crystal	space group	theory	result
Ca₃PIBr₂	#123	PBEsol	elastic constant C13 12.82 GPa; elastic constant C33 96.53 GPa; elastic constant C44 18.10 GPa; Poisson's ratio (Hill average) 0.238; longitudinal speed of sound in a polycrystal 4.447 km/s; transverse speed of sound in a polycrystal 2.606 km/s
B2NP	I-42d	SOGGA11	elastic constant C13 136.6 GPa; elastic constant C33 476.9 GPa; elastic constant C44 260.5 GPa; Poisson's ratio (Hill average) 0.155; Vickers hardness (empirical estimate) 34.12 GPa; longitudinal speed of sound in a polycrystal 12.97 km/s